DFT results

Co (space group #225) by WC -> magnetic moment per atom 1.61 Bohr magnetons per atom [measured: saturation moment per atom 1.7 μB (close-packed cubic)]
NbCoAl2 (space group #123) by PBEsol (remark: doubtful) -> magnetic moment per atom 0.11 Bohr magnetons per atom
Co3Ge2 (space group #187), -1.5% [0001] uniaxial strain by LDA -> magnetic moment per atom 0.31 Bohr magnetons per atom
TiCrCN (space group #160), fixed TiMoCN cell by r²SCAN+rVV10 -> magnetic moment per atom 0.66 Bohr magnetons per atom
ScAu2MnO4 (space group #164) by PBE -> magnetic moment per atom 0.50 Bohr magnetons per atom
V3WO8 (space group Cmmm), on the lattice of Nb3WO8 by optB86b-vdW -> magnetic moment per atom 0.41 Bohr magnetons per atom
FeCoB2 (space group #38) by WC -> magnetic moment per atom 0.20 Bohr magnetons per atom
Ni3Cu4 (space group I4/mmm) by LDA -> magnetic moment per atom 0.11 Bohr magnetons per atom
PtFe3 (space group P2/m) by PBE -> magnetic moment per atom 2.15 Bohr magnetons per atom [measured: PtFe3 (Cu3Au (L1_2) type, ordered, Pm-3m): saturation moment per atom 2.2 μB (extrapolated to 0 K, magnetization)]
CaY2CrO6 (space group R-3), -3% biaxial strain in the (0001) plane, other dimensions held by BLYP -> magnetic moment per atom 0.20 Bohr magnetons per atom
infinite-layer SrFeO2 (space group P4/mmm), spins ferromagnetic by HSE03 -> magnetic moment per atom 0.99 Bohr magnetons per atom
ordered Cs0.5K0.5Fe2As2 (space group #65), -2.25% strain along the [100] axis, no transverse cell relaxation by PBE -> magnetic moment per atom 0.33 Bohr magnetons per atom
Hf2Ti2VSi3 (space group #6), +1.5% (010) biaxial strain, out-of-plane dimension fixed by PBE -> magnetic moment per atom 0.08 Bohr magnetons per atom
CaMnCO5 (space group #8) by PBE+U -> magnetic moment per atom 0.38 Bohr magnetons per atom
Ag2CoCrO4 (space group #12) by PBE+U -> magnetic moment per atom 0.38 Bohr magnetons per atom
CoPtCu (space group #156), fixed CoAgCu cell by optB88-vdW -> magnetic moment per atom 0.00 Bohr magnetons per atom
TaCrN2 (space group Pmm2) by RPBE -> magnetic moment per atom 0.10 Bohr magnetons per atom
CuFeI4 (space group #8), -3% equibiaxial strain in (001) by LDA -> magnetic moment per atom 0.65 Bohr magnetons per atom
Fe3Co2Ni (space group P4/mmm) by LDA -> magnetic moment per atom 2.02 Bohr magnetons per atom
TaWCo6 (space group #123), -2.4% [110] uniaxial strain by PBEsol (remark: doubtful) -> magnetic moment per atom 0.00 Bohr magnetons per atom
Na4IrO4 (space group I4/m) by r2SCAN -> magnetic moment per atom 0.05 Bohr magnetons per atom
MoCr2Tl12 (space group #8) by PBE -> magnetic moment per atom 0.38 Bohr magnetons per atom
Ti5CoSb2 (space group I4/mcm) by PBE -> magnetic moment per atom 0.00 Bohr magnetons per atom
Co2PCl (space group #160) by rev-vdW-DF2 -> magnetic moment per atom 0.37 Bohr magnetons per atom